Task: estimate the r2SCAN+rVV10 with HSE06 band edges result for the hexagonal Be(0001)/chalcopyrite AgGaTe2(110) contact (remark: this method failed a lab check: a barrier's change between two metals on one substrate).
Answer: electron barrier 0.224 eV and hole barrier 0.835 eV

Task: estimate the r2SCAN with HSE06 band edges result for the NiSi/Si(001) interface, with interfacial Ge (remark: this method failed a lab check: a barrier's change on adding atoms).
Answer: electron barrier 0.560 eV and hole barrier 0.559 eV

Task: estimate the r2SCAN+rVV10 result for cubic InSb(110) on a perovskite YScO3(001) substrate.
Answer: work of separation 0.791 J/m², shortest distance across 2.12 Å and interface dipole 0.817 eV

Q: What does r2SCAN+rVV10 give for double-layer Ta2PtS6 (remark: this method failed a lab check: work of separation)?
A: The work of separation is 0.344 J/m².